{"formula": "ruthenium silicide Ru5Si3", "sg": "Pbam, no. 55", "case": "(201) face", "xc": "DFT-r2SCAN", "work function φ [eV]": 4.89}
{"formula": "TiPdCu2 intermetallic", "sg": "Pmmn, no. 59", "case": "(100) face", "xc": "DFT-r2SCAN", "work function φ [eV]": 4.68}
{"formula": "lutetium iron silicide LuFe2Si2", "sg": "I4/mmm, no. 139", "case": "(105) face", "xc": "DFT-r2SCAN", "work function φ [eV]": 3.73}
{"formula": "Sc2Au intermetallic", "sg": "Pnma, no. 62", "case": "(102) face", "xc": "DFT-PBEsol", "work function φ [eV]": 3.02}
{"formula": "manganese cobalt silicide Mn3CoSi", "sg": "P2_13, no. 198", "case": "(210) face", "xc": "DFT-r2SCAN", "work function φ [eV]": 4.19}
{"formula": "Zr2TcAl intermetallic", "sg": "Fm-3m, no. 225", "case": "(110) face", "xc": "DFT-r2SCAN", "work function φ [eV]": 4.15}
{"formula": "Zr2InC MAX phase (10-10) surface", "xc": "r2SCAN+rVV10", "work function φ [eV]": 3.79}
{"formula": "Pt8Ge", "sg": "I4/mmm", "case": "(100) surface", "xc": "DFT-r2SCAN", "work function φ [eV]": 5.28}
{"formula": "titanium phosphide TiP2", "sg": "Pnma, no. 62", "case": "(210) face", "xc": "DFT-r2SCAN", "work function φ [eV]": 4.46}
{"formula": "ScCuZn intermetallic", "sg": "Amm2, no. 38", "case": "(010) face", "xc": "DFT-r2SCAN", "work function φ [eV]": 4.18}
{"formula": "lithium zirconium antimonide LiZrSb", "sg": "P4/nmm, no. 129", "case": "(112) face", "xc": "DFT-r2SCAN", "work function φ [eV]": 3.38}
{"formula": "gadolinium nickel carbide Gd4Ni3C5", "sg": "C2/m, no. 12", "case": "(201) face", "xc": "DFT-r2SCAN", "work function φ [eV]": 3.11}